Calculated properties

thermal ALD of Ru on Ru(10-11) using Ru(Me-amd)2(CO)$_{2}$ and NH$_{3}$, doses: 10 Pa for 2 s then 100 Pa for 10 s, with 5 s purges, Me-amd: N,N'-dimethylacetamidinate by a mean-field microkinetic model on r²SCAN+rVV10//rev-vdW-DF2 (worse than guessing on published processes) (remark: this model missed its lab check; the precursor already loosens a ligand as it lands; the model has no sink for the precursor's carbon, so any that stays limits growth; no sign that the precursor is stable) => highest temperature of the ALD window, scanned from 50 to 400 °C 400 °C